Crystal & Symmetry & Theory & Formation enthalpy [eV atom⁻¹] \\
\hline
hexagonal SrCaAu₂As₂ & P6₃/mmc & DFT-r2SCAN & -1.0 \\
infinite-layer LaNiO₂ & - & DFT-r2SCAN & -2.5 \\